single gas-phase pair of neutral He and Ni atoms, lowest electronic state found, unrestricted calculation by scalar-relativistic r2SCAN => ⟨S²⟩(R = 1.2 Å) 0.16, ⟨S²⟩(R = 1.3 Å) 0.47, ⟨S²⟩(R = 1.4 Å) 0.66, ⟨S²⟩(R = 1.5 Å) 2.01, ⟨S²⟩(R = 1.6 Å) 2.01, ⟨S²⟩(R = 1.8 Å) 2.01
single gas-phase pair of neutral N and Se atoms, lowest electronic state found, unrestricted calculation by scalar-relativistic r2SCAN => ⟨S²⟩(R = 0.9 Å) 0.75, ⟨S²⟩(R = 1 Å) 0.75, ⟨S²⟩(R = 1.1 Å) 0.75, ⟨S²⟩(R = 1.2 Å) 0.75, ⟨S²⟩(R = 1.3 Å) 0.76, ⟨S²⟩(R = 1.4 Å) 0.76
single gas-phase pair of neutral Mg and Rh atoms, lowest electronic state found, unrestricted calculation by scalar-relativistic r2SCAN => ⟨S²⟩(R = 0.2 Å) 3.75, ⟨S²⟩(R = 0.25 Å) 3.75, ⟨S²⟩(R = 0.3 Å) 3.75, ⟨S²⟩(R = 0.35 Å) 3.75, ⟨S²⟩(R = 0.4 Å) 0.75, ⟨S²⟩(R = 0.45 Å) 0.76
an isolated pair of neutral H and Sn atoms, lowest electronic state found, spin-unrestricted by scalar-relativistic r2SCAN => ⟨S²⟩(R = 0.6 Å) 3.75, ⟨S²⟩(R = 0.7 Å) 3.75, ⟨S²⟩(R = 0.8 Å) 3.75, ⟨S²⟩(R = 0.9 Å) 0.76, ⟨S²⟩(R = 1 Å) 0.76, ⟨S²⟩(R = 1.1 Å) 0.76
an isolated pair of neutral Ni and Mo atoms, lowest electronic state found, spin-unrestricted by scalar-relativistic r2SCAN => ⟨S²⟩(R = 0.6 Å) 6.03, ⟨S²⟩(R = 0.7 Å) 6.04, ⟨S²⟩(R = 0.8 Å) 6.03, ⟨S²⟩(R = 0.9 Å) 6.03, ⟨S²⟩(R = 1 Å) 6.06, ⟨S²⟩(R = 1.1 Å) 6.12
single gas-phase pair of neutral H and F atoms, lowest electronic state found, unrestricted calculation by scalar-relativistic r2SCAN => ⟨S²⟩(R = 0.6 Å) 0.00, ⟨S²⟩(R = 0.7 Å) 0.00, ⟨S²⟩(R = 0.8 Å) 0.00
an isolated pair of neutral Si and S atoms, lowest electronic state found, spin-unrestricted by scalar-relativistic r2SCAN => ⟨S²⟩(R = 0.4 Å) 2.01, ⟨S²⟩(R = 0.45 Å) 2.00, ⟨S²⟩(R = 0.5 Å) 2.00, ⟨S²⟩(R = 0.6 Å) 0.00, ⟨S²⟩(R = 0.7 Å) 0.00, ⟨S²⟩(R = 0.8 Å) 0.00
single gas-phase pair of neutral Se and Mo atoms, lowest electronic state found, unrestricted calculation by scalar-relativistic r2SCAN => ⟨S²⟩(R = 2.2 Å) 6.18
single gas-phase pair of neutral Xe and Pt atoms, lowest electronic state found, unrestricted calculation by scalar-relativistic r2SCAN => ⟨S²⟩(R = 1.5 Å) 0.00, ⟨S²⟩(R = 1.6 Å) 0.00, ⟨S²⟩(R = 1.8 Å) 0.00, ⟨S²⟩(R = 2 Å) 0.00, ⟨S²⟩(R = 2.2 Å) 0.00, ⟨S²⟩(R = 2.4 Å) 0.00
single gas-phase pair of neutral Al and In atoms, lowest electronic state found, unrestricted calculation by scalar-relativistic r2SCAN => ⟨S²⟩(R = 0.2 Å) 2.01, ⟨S²⟩(R = 0.25 Å) 2.01, ⟨S²⟩(R = 0.3 Å) 2.00, ⟨S²⟩(R = 0.35 Å) 0.00, ⟨S²⟩(R = 0.4 Å) 0.00, ⟨S²⟩(R = 0.45 Å) 0.00
single gas-phase pair of neutral Ni and Y atoms, lowest electronic state found, unrestricted calculation by scalar-relativistic r2SCAN => ⟨S²⟩(R = 0.6 Å) 3.76, ⟨S²⟩(R = 0.7 Å) 0.80, ⟨S²⟩(R = 0.8 Å) 0.78, ⟨S²⟩(R = 0.9 Å) 0.78, ⟨S²⟩(R = 1 Å) 0.80, ⟨S²⟩(R = 1.1 Å) 0.83
single gas-phase pair of neutral Si and Se atoms, lowest electronic state found, unrestricted calculation by scalar-relativistic r2SCAN => ⟨S²⟩(R = 1.1 Å) 0.00, ⟨S²⟩(R = 1.2 Å) 0.00, ⟨S²⟩(R = 1.3 Å) 0.00, ⟨S²⟩(R = 1.4 Å) 0.00, ⟨S²⟩(R = 1.5 Å) 0.00, ⟨S²⟩(R = 1.6 Å) 0.00